When a surface O atom (bonded to Hf, and to Ga of the adsorbate; 0.1 Å above the adsorbate-free surface's top heavy atom) beside the adsorbed product of the step O-H* + O-Ga(OH)2* → (O)2Ga(OH)* + H2O (earlier: GaMe3 binds at O-H and loses Me as CH4, then H2O replaces the grafted group's Me with OH, releasing CH4 (twice)) on monoclinic HfO₂(1̄11) hydroxylated to 2.3 bridged and 2.3 terminal OH groups/nm² (coverage 0.76 per nm²) is calculated with r2SCAN+rVV10 (remark: the product may have lower forms), the length of the O–Hf bond is 2.05 Å and the O(surface)-Ga(adsorbate) bond distance is 1.74 Å.